Computed values

IrAgZn2 [P4/mmm]
functional: r2SCAN
unscreened plasma energy of free electrons: 6.64 eV
least unscreened plasma energy over polarisations: 4.77 eV
lowest plasmon: 12.64 eV
plasmonic quality −ε1/ε2 at 633 nm: 0.20
sunlight absorbed by an opaque piece: 38 %
daylight through a 10 nm film: 38 %

Ba3Au3As2 [Cmcm]
functional: r²SCAN+rVV10
permittivity at 633 nm (ε1): 8.7
permittivity at 633 nm (ε2): 13

Ba2Pt4InGe3 [P-4m2]
functional: r2SCAN
electrons per atom (filled shells, In 5p): 2.0
band centre from the Fermi level (filled shells, In 5p): -3.62 eV
electrons per atom (filled shells, Ge 4s): 1.6
band centre from the Fermi level (filled shells, Ge 4s): -8.71 eV
electrons per atom (filled shells, Ge 4p): 3.0
band centre from the Fermi level (filled shells, Ge 4p): -3.45 eV

C2H10Cl4N2Zn [P212121]
functional: r²SCAN+rVV10
formation energy: -0.66 eV per atom

Ba3Ge6O9N4 [P3]
functional: r2SCAN
elastic constant (C11): 154 GPa
elastic constant (C12): 51.1 GPa
elastic constant (C13): 47.9 GPa
elastic constant (C33): 95.9 GPa
elastic constant (C44): 39.7 GPa
elastic constant (C14): 5.7 GPa

Cr4OF11 [P1]
functional: r²SCAN+U shifted to the HSE06 gap
calculated onset above band gap: 0.03 eV
onset of direct absorption at 10 per μm: 3.18 eV
direct absorption at 589 nm: 0.00 per μm
efficiency of an ideal solar cell 0.5 μm thick by direct absorption: 3.5 %

Na2Np2HfS6 [C2/m]
functional: r²SCAN shifted to the HSE06 gap
refractive index at long wavelengths: 2.61
electronic permittivity: 6.83
refractive index at 589 nm: 2.69
birefringence at long wavelengths: 0.642
birefringence at 589 nm: 0.651
onset of direct absorption at 1 per μm: 1.62 eV

LaMg2ZnP3 [P63/mmc]
functional: r2SCAN
electron density of states mass: 1.4 m_e
effective density of conduction states at 300 K: 4.2e+19 per cm³
distance to the next conduction band: 0.00 eV
hole mass: 0.60 m_e
hole density of states mass: 1.3 m_e
effective density of valence states at 300 K: 3.7e+19 per cm³

ScZn2In [P4/mmm]
functional: r2SCAN
colour CIELAB (L*): 78
colour CIELAB (a*): 0.00
colour CIELAB (b*): -1
colour CIELAB (C*): 1

Sc2Fe3Al9 [C2/c]
functional: r2SCAN
mean Bader basin volume (Sc): 11.7 Å³
mean Bader basin volume (Fe): 27.5 Å³
mean Bader basin volume (Al): 11.9 Å³

Ti6NiSb2 [P-62m], Mössbauer hyperfine parameters of 121Sb
functional: r2SCAN
isomer shift against InSb (Sb): 2.10 mm/s
quadrupole coupling (Sb): -2.58 mm/s
field gradient Vzz (Sb): 5.87 ×10²¹ V/m²
field gradient's asymmetry (Sb): 0.08

UO2(IO3)2 [P21/c]
functional: r2SCAN
electrons per atom (filled shells, U 6d): 1.6
band centre from the valence band top (filled shells, U 6d): -3.04 eV
electrons per atom (filled shells, U 5f): 2.6
band centre from the valence band top (filled shells, U 5f): -1.59 eV
electrons per atom (filled shells, I 5p): 2.2
band centre from the valence band top (filled shells, I 5p): -4.88 eV

Cs2SrEuSb2 [P-4m2]
functional: r²SCAN+rVV10
formation energy: -0.98 eV per atom

SrMg6Ag2 [P4/mmm]
functional: r2SCAN
states at the Fermi level per eV per atom of its element (Sr 4d): 0.76
states at the Fermi level per eV per atom of its element (Ag 4d): 0.034

LaAl2CmO6 [Imm2]
functional: r2SCAN
mean Bader charge (La): 2.14 e
mean Bader charge (Al): 2.59 e
mean Bader charge (Cm): 2.12 e
mean Bader charge (O): -1.58 e

ScPt4Al3 [R-3m]
functional: r2SCAN
plasma frequency: 5.40 eV
rms Fermi velocity: 8.23 ×10⁵ m/s
resistivity times mean free path: 14.4 ×10⁻¹⁶ Ω m²
lowest plasma frequency: 4.64 eV
highest plasma frequency: 5.75 eV
resistivity times mean free path along best axis: 12.8 ×10⁻¹⁶ Ω m²

Ca3Zn11 [Immm]
functional: r2SCAN
states at the Fermi level per eV per atom of its element (Ca 3d): 0.53
states at the Fermi level per eV per atom of its element (Zn 3d): 0.006

ZnInBr3 [P1]
functional: r²SCAN+rVV10
band centre from the valence band top (filled shells, Br 4p): -2.29 eV

Sr2PdH6 [I4/mmm]
functional: r2SCAN
mean Bader charge (Sr): 1.49 e
mean Bader charge (Pd): -0.14 e
mean Bader charge (H): -0.47 e

ZrS [P4/nmm]
functional: r2SCAN
colour CIELAB (L*): 82
colour CIELAB (a*): -2
colour CIELAB (b*): 6
colour CIELAB (C*): 7

Cs3TlCr2Br9 [P-3m1]
functional: r2SCAN
mean spins with what they induce (Cr): 3.5 μB

NaCePu2S4 [P2/m]
functional: r2SCAN
nearest neighbours (Pu–S): 2.84 Å
nearest neighbours (Ce–S): 2.87 Å
nearest neighbours (Na–S): 2.87 Å

PdAu3Ga2 [C2/m]
functional: r2SCAN
volume: 16.7 Å³ per atom

ZnFeF5 [P21/c]
functional: r²SCAN+U
mean Bader basin volume (Zn): 9.2 Å³
mean Bader basin volume (Fe): 7.2 Å³
mean Bader basin volume (F): 14.2 Å³

KHfS2F [P21/m]
functional: r2SCAN
mean Bader charge (K): 0.87 e
mean Bader charge (Hf): 2.40 e
mean Bader charge (S): -1.24 e
mean Bader charge (F): -0.78 e

HgIn4SnS8 [R3m]
functional: r2SCAN
field gradient Vzz (Sn): -3.46 ×10²¹ V/m²
field gradient's asymmetry (Sn): 0.00

Ba2LaGaTe5 [P-1]
functional: r²SCAN+rVV10 shifted to the HSE06 gap
refractive index at 589 nm (at 16° from a): 3.01
refractive index at 589 nm (at 13° from b): 3.07
refractive index at 589 nm (at 38° from c): 3.11

Ac4N2Te2S [C2/m]
functional: r²SCAN+rVV10
mean Bader basin volume (Ac): 25.9 Å³
mean Bader basin volume (N): 18.3 Å³
mean Bader basin volume (Te): 46.5 Å³
mean Bader basin volume (S): 29.2 Å³

ScFeP [Pnma]
functional: r2SCAN
Curie temperature: 1020 K
mean field temperature: 1550 K
Curie Weiss temperature: 1550 K
magnon bandwidth: 588 meV

TlBaNbSe4 [P21/m]
functional: r²SCAN+rVV10
nearest neighbours (Nb–Se): 2.39 Å
nearest neighbours (Ba–Se): 3.27 Å
nearest neighbours (Tl–Se): 3.35 Å

Sc3As [Cmcm]
functional: r2SCAN
elastic constant (C44): 42.9 GPa
elastic constant (C55): 67.2 GPa
elastic constant (C66): 50.7 GPa

In2GeF6 [P-3m1]
functional: r2SCAN
electron density of states mass: 0.83 m_e
effective density of conduction states at 300 K: 1.9e+19 per cm³
distance to the next conduction band: 1.62 eV
hole mass: 3.2 m_e
hole density of states mass: 18 m_e
effective density of valence states at 300 K: 1.9e+21 per cm³